Simulation summary

We ran r2SCAN on an O atom (bonded to 1 In and 3 Zn; 3.49 Å from the defect) (the higher in shift of 2 such) at an O vacancy holding one H (charge -1; as H on metal; the missing O was bonded to 2 In and 2 Zn; nearest metals Zn at 1.8 Å, In at 2.0 Å, Zn at 2.3 Å, In at 2.7 Å and In at 3.7 Å) in amorphous In-Ga-Zn oxide (In:Ga:Zn = 5:1:6) (remark: not checked against measurements; a learned potential made the glass; it may ionize in a larger cell; metals trap two of the electrons, and in HSE06 such forms are almost never as stable as charge +1; without the cell's charged background, about 0.2 eV higher per unit of positive charge; with the core hole its sign may differ) and found that its initial-state O 1s binding-energy shift (relative to its element's mean in the defect-free film) is -0.05 eV and its initial-state O 1s binding-energy shift (relative to the same atom without the defect) is -0.11 eV.